First-principles data

## face-centered cubic thallium
PBEsol + Boltzmann transport with electron-phonon scattering results
remark: the same calculation in r2SCAN missed its lab check on Hall coefficients for a constant mean free path; the lattice has imaginary phonons at 295 K in one or more functionals; may not be converged; the phonons aren't converged
ordinary Hall coefficient for ω_cτ ≪ 1 at 295 K (R_H < 0 for electrons): 0.069 ×10⁻¹⁰ m³/C
Hall mobility limited by electron-phonon scattering at T = 295 K: 0.33 cm²/Vs

## Li2PtSb (F-43m, no. 216)
PBEsol + Boltzmann transport with electron-phonon scattering results
remark: the same calculation in r2SCAN missed its lab check on Hall coefficients for a constant mean free path
ordinary Hall coefficient for ω_cτ ≪ 1 at 295 K (R_H < 0 for electrons): 2.31 ×10⁻¹⁰ m³/C
Hall mobility limited by electron-phonon scattering at T = 295 K: 14 cm²/Vs